Calculated properties

Formula & Symmetry & Theory & Reflectance (λ = 450 nm) [%] & Reflectance (λ = 550 nm) [%] & Reflectance (λ = 633 nm) [%] & Reflectance (λ = 650 nm) [%] \\
\hline
Pd$_8$Zn$_3$P$_2$ & Cmmm, no. 65 & DFT-r2SCAN & 47 & 56 & 61 & 61 \\
VMnCo$_2$ & Fm-3m, no. 225 & DFT-r2SCAN & 66 & 63 & 60 & 60 \\
SnRuS & P21/c & DFT-r2SCAN & 46 & 44 & 42 & 42 \\
Ca$_3$Ni$_7$C$_2$ & R-3m, no. 166 & DFT-r2SCAN & 43 & 49 & 52 & 53 \\
Ba$_2$Pd$_3$Cu & R-3m, no. 166 & DFT-r2SCAN & 45 & 45 & 50 & 48 \\
Ba$_2$Cu$_2$Sn & C2/c, no. 15 & DFT-r2SCAN & 42 & 49 & 56 & 57 \\
Sc$_2$AuZn$_3$ & Pmm2, no. 25 & DFT-r2SCAN & 45 & 50 & 58 & 59 \\
Pt$_5$Ge & C2/m, no. 12 & DFT-r2SCAN & 57 & 63 & 65 & 65 \\
La$_2$Pt$_4$InAl$_3$ & P-4m2, no. 115 & DFT-r2SCAN & 47 & 54 & 57 & 59 \\
Y$_5$Ag$_2$Sb & I4/mcm, no. 140 & DFT-r2SCAN & 36 & 47 & 53 & 54 \\
La2InGe2 & P4/mbm & DFT-r2SCAN & 50 & 54 & 55 & 55 \\
Co$_2$NbIn & Fm-3m, no. 225 & DFT-r2SCAN & 63 & 63 & 62 & 61 \\